First-principles data

compound & space group & system & theory & remark & result \\
\hline
the gas-phase dissociative ionization e⁻ + IrCl(PF3) → IrCl + PF3⁺ + 2 e⁻ & - & - & ωB97M-V//ωB97X-D3(BJ) & not checked against measurements & 0 K thermochemical threshold energy 13.64 eV \\
missing O atom near the interface of amorphous HfO$_{2}$ with amorphous InGaZn$_{4}$O$_{7}$ & - & 0.2 Å into the amorphous HfO2 from interface 1 & TASK & one site in one model; one charge is only metastable; includes a wider rearrangement of the stack; the same calculation in HSE06 missed its lab check & ε(+1/0) − E$_{VBM}$, a-InGaZn$_{4}$O$_{7}$ 3.02 eV \\
antipolar orthorhombic Pbca HfO$_{2}$ with a neodymium cation fraction of 12.5% and a compensating oxygen-vacancy concentration of 3.12% of O sites & - & stress-free, one quasi-random Hf28Nd4O62 cell & r²SCAN+rVV10 & not checked against measurements; the polar phase is strongly distorted & energy relative to the polar orthorhombic Pca2_1 phase -5.7 meV per formula unit \\
underdense amorphous InGaZnO$_{4}$ of density 5.24 g/cm³ & - & O atom (bonded to 2 Ga and 1 Zn; 3.64 Å from the defect) at interstitial H (charge +1; as a hydroxyl; nearest metals Ga at 2.3 Å, Zn at 2.6 Å, Zn at 2.8 Å, Ga at 3.3 Å and In at 3.5 Å) & HSE06 on r²SCAN geometries & such values missed their lab check; a learned potential made the glass & electric quadrupole coupling constant C_Q of the O-17 nucleus 5.30 MHz \\
gas-phase reaction MoO2Br2 + C6H5OH → MoO(OC6H5)(OH)Br2 & - & second reactant: a molecular model of a phenolic hydroxyl; surface modeled: an oxidised carbon mask, or a resist & PW6B95-D3(BJ)//ωB97X-D3(BJ) & not checked against measurements & activation enthalpy at 298 K relative to the separated reactants on the singlet surface 70.6 kJ/mol \\
amorphous In-Ga-Zn-O (In:Ga:Zn = 1:2:1) & - & Zn atom (bonded to 4 O at 1.90 to 2.18 Å), defect-free, quenched sample 1 & r²SCAN with semicore states & such values missed their lab check; a learned potential made the glass; the sign means little, as η is near 1 & ⁶⁷Zn quadrupolar coupling constant C_Q 30.0 MHz \\
gas-phase reaction Hf(MeCp)2(CH3)2 + cyclo[OSiH2OSiH2OSiH2] → Hf(OSiH2OSiH2OSiH2CH3)(MeCp)2(CH3) & - & second reactant: a molecular model of a siloxane ring of three Si; surface modeled: silica & ωB97X-D3(BJ) & - & Hirshfeld charge on Hf in the product 0.58 e; Hirshfeld charge of the reaction-site Si atom in the product 0.42 e \\
gaseous HfCl3(NHtBu) & - & name: (tert-butylamido)trichlorohafnium & binary-encounter-Bethe (BEB) theory on Hartree-Fock orbitals with an ωB97M-V threshold & not checked against measurements; Hartree-Fock's electronic state may differ from DFT's & electron-impact total ionization cross section (TICS) at 10 eV 0.0878 Å²; electron-impact total ionization cross section (TICS) at 12 eV 0.366 Å²; electron-impact total ionization cross section (TICS) at 15 eV 2.25 Å²; electron-impact total ionization cross section (TICS) at 20 eV 8.02 Å²; electron-impact total ionization cross section (TICS) at 30 eV 16.2 Å²; electron-impact total ionization cross section (TICS) at 50 eV 23.0 Å² \\
corundum (aluminum(III) oxide) & - & P incorporated on the Al sublattice, net spin 0 μB at charge -2 and 1 μB at charge -3 & DD-r²SCAN + one-dimensional multiphonon theory with HSE06 coupling & a lower electronic state was found; one charge is never the lowest (negative U); the carrier changes its orbital on the way; from an extrapolated curve; such values missed their lab check badly, and real capture can be far faster & direct non-radiative multiphonon capture cross-section for electrons at 300 K, defect initially in charge state -2 8.1e-20 cm² \\
amorphous In-Ga-Zn oxide (In:Ga:Zn = 1:3:6) & - & O atom (bonded to 1 Ga and 3 Zn; 2.98 Å from the defect) at an O vacancy (charge 0; the missing O was bonded to 4 Zn; nearest metals Zn at 1.6 Å, Zn at 1.7 Å, Zn at 1.8 Å, Zn at 1.9 Å and Zn at 2.7 Å) & LAK on r²SCAN geometries & such values missed their lab check; a learned potential made the glass & electric quadrupole coupling constant C_Q of the O-17 nucleus 2.67 MHz \\
inverse perovskite Sc$_{3}$AlC & - & - & r²SCAN + Boltzmann transport with electron-phonon scattering & this method missed its lab check on Hall coefficients for a constant mean free path; its Fermi surface is small, so slight doping could change this greatly & 295 K ordinary Hall coeff. (low field, − for electrons, + for holes) -108 ×10⁻¹⁰ m³/C; μ$_{Hall}$ (T = 295 K, e-ph scattering only) 340 cm²/(V s) \\
monoclinic HfO2 & P21/c & Te on O's site, on the O site with 3 Hf neighbours at a mean 2.08 Å, net spin 0 μB at charge 0 and 1 μB at charge -1 & HSE06 & from an extrapolated curve; such values missed their lab check & lattice relaxation energy in charge state -1, starting from the relaxed structure of charge state 0 0.68 eV; Huang–Rhys S of the final charge state -1 after a vertical transition at the geometry of charge state 0 19 \\
HfSiO$_{4}$ with an amorphous structure & - & one Ne atom, at one cell's bottleneck, in a ring of 3 Hf, 2 Si and 5 O atoms, centred 2.01 Å from the nearest atom of the undisturbed glass, closest contact Ne to O 2.39 Å & r²SCAN on r²SCAN+rVV10 geometries & not checked against measurements; a learned potential made the glass & gas permeation barrier, taken as the maximum insertion energy along the easiest path through the glass with respect to the free gas 0.90 eV; diffusion barrier (highest point on the lowest-barrier path through the glass, relative to the lowest-energy site) 0.93 eV \\
an isolated pair of neutral Cs and Au atoms & - & lowest electronic state found, head-on collision, by centre-of-mass energy & scalar-relativistic CCSD(T) & not checked against measurements & closest-approach distance at 1 eV 2.141 Å; closest-approach distance at 3 eV 2.026 Å; closest-approach distance at 10 eV 1.814 Å; closest-approach distance at 30 eV 1.571 Å; closest-approach distance at 100 eV 1.289 Å; closest-approach distance at 300 eV 1.041 Å \\
NH$_{3}$(a) → NH$_{2}$(a) + H(a) on CoSi$_{2}$(110)-Co/Si & - & - & harmonic transition-state theory on optB88-vdW//rev-vdW-DF2 & the same calculation in rev-vdW-DF2 missed its lab check on barriers & lg(k$_{fwd}$/s⁻¹) at 200 °C 2.2; lg(k$_{fwd}$/s⁻¹) at 300 °C 3.9; lg(k$_{fwd}$/s⁻¹) at 400 °C 5.1; common logarithm of the rate constant of the back reaction in s⁻¹ per site, at 300 °C and unit coverages 1.8; log10 of the reaction probability per incident gas molecule at 300 °C -3.1 \\
elementary step CH$_{3}$CH* + O* → CH$_{2}$CH* + OH* on Ru(10$\bar{1}$1) & - & - & rev-vdW-DF2 & this method missed its lab check & barrier height from the separately adsorbed reactants 1.26 eV \\
bare Cu(111) & - & reaction Hf(NMe2)4 → C8H23HfN4* + H* (by C-H scission; Hf(NMe2)4 = tetrakis(dimethylamido)hafnium) at a full inhibitor layer of butanethiol (bound by BuSH → C4H9S* + ½ H2; 6.1 per nm²), less one molecule per cell,, 1.48 nm² cell, gas at 10 Pa & transition-state theory on optB88-vdW//r²SCAN+rVV10 & not checked against measurements; a higher saddle may lie on the way; a product has no bond to the surface, and might desorb; with estimated vibrations & log10 of the backward rate constant (s⁻¹) at 250 °C -0.5 \\
interstitial H in amorphous In-Zn oxide (In:Zn = 1:2) & - & 156-atom sample no. 6, Fermi level at the conduction band minimum, against ½H2 & r2SCAN & a learned potential made the glass; the activation energy is too high, to judge by measurements & combined formation (lowest) and long-range migration energy, E$_{f}$ + E$_{b}$, in the +1 charge state -0.04 eV \\
bare, unpassivated (110) GaAs & - & surface Ga atom (bonded to 3 As, and to Cl of the adsorbate; 0.2 Å below the adsorbate-free surface's top heavy atom) beside reacted SiH2Cl2 (split into ClH2Si (on As) and Cl (on Ga)), coverage 0.74 per nm² & r²SCAN ΔSCF on r²SCAN+rVV10 geometries & its lab check passed, but had no case like this; other products may be lower & Ga 2p3/2 relative binding energy (substrate line set to zero) 0.17 eV; initial-state component of the Ga 2p3/2 binding energy shift with respect to the substrate line -0.21 eV; final-state contribution to the Ga 2p3/2 core-level shift relative to the substrate peak 0.38 eV \\
cubic platinum (Pt) & Fm$\bar{3}$m & H interstitial at the (111) intrinsic stacking fault & r2SCAN & - & Bader charge of H at the lowest-energy site in the fault -0.02 e; d$_{min}$(H–X) at the minimum-energy site in the fault, X = any neighbouring atom 1.75 Å; net atomic charge of H from Bader analysis, far from the fault -0.06 e; H nearest-neighbour distance far from the fault plane 1.805 Å; defect relaxation volume away from the fault, in the bulk-like region 4.0 Å^3 \\
rupture of the Si–N linkage of Si(NHSiH$_{3}$)$_{3}$-NH$_{2}$, a molecular model of silicon nitride, by F⁻ together with NH$_{4}$⁺ in aqueous medium & - & 3 further explicit waters, etchant at 1 mol/L, its parts already together, an alternative to the lowest path found, associative path & LC-ωPBE-D3(BJ)/SMD//B3LYP-D4 & this method missed its lab check; ωB97M-V's Si-N barriers are far below those from measured etch rates & Gibbs free energy of activation ΔG‡ at 25 °C for the greatest climb from the reactants or any previously reached minimum 55.8 kJ/mol \\
cyclo[CH$_{2}$CH$_{2}$CHCHCH$_{2}$CHCHCH](ads) on IrAl(110), Al/Ir-terminated & - & - & r²SCAN+rVV10//rev-vdW-DF2 & the same calculation in rev-vdW-DF2 missed its lab check & formation energy with CH$_{4}$(g) and H$_{2}$(g) as reference states 7.61 eV \\
dissociation of adsorbed C$_{2}$H$_{2}$ into adsorbed CHC and an adsorbed H atom on Si-terminated PtSi(011) (axes b < a < c) & - & - & rev-vdW-DF2 & this method missed its lab check & E$_{a}$ from the adsorbed reactant 2.21 eV; apparent activation barrier, referenced to the gas-phase reactant -0.07 eV \\
H-passivated Si$_{0.25}$Ge$_{0.75}$(001)-2×1, except at the reaction site, pseudomorphic to Si with −3.0% in-plane strain & - & reaction SiHCl3(g) → SiHCl2* + Cl* (dissociative adsorption) at the two atoms of one dimer (bare Si and bare Si), 2.36 nm² cell & transition-state theory on r²SCAN+rVV10 & this method missed its lab check on barriers; a barrierless path may exist; one random arrangement of the alloy & log10 r (r in s⁻¹ per free site), from the gas phase at 1 Torr and 300 °C 1.9; log10 r (r in s⁻¹ per free site), from the gas phase at 1 Torr and 400 °C 1.8; log10 r (r in s⁻¹ per free site), from the gas phase at 1 Torr and 500 °C 1.7; log10(k/s⁻¹) from the adsorbed state at 300 °C 9.8; log10(k/s⁻¹) from the adsorbed state at 400 °C 10.1; log10(k/s⁻¹) from the adsorbed state at 500 °C 10.3 \\